Computed values

1. ZrNbO4 [#123], +1.12% [110]/[001] shear strain: GGA-PBEsol electronic density of states near the Fermi level (within about 0.2 eV) 0.717 states/eV per atom, total energy per atom referenced to zero strain 0.252 meV atom⁻¹, shearing stress 0.706 GPa
2. Ca2BiTaO6 [#123]: GGA-PBE electronic density of states near the Fermi level (within about 0.2 eV) 0.120 states/eV per atom
3. PdCoNi2 [#216]: AM05 electronic density of states near the Fermi level (within about 0.2 eV) 1.471 states/eV per atom, Fermi-surface average of vF 2.020 10⁵ m/s, degree of spin polarisation around EF -76.36 %, largest on-site spin moment 1.942 μ_B
4. TiSnTe4 [#10], at the lattice parameters of TiPtTe4: rev-vdW-DF2 electronic density of states near the Fermi level (within about 0.2 eV) 0.580 states/eV per atom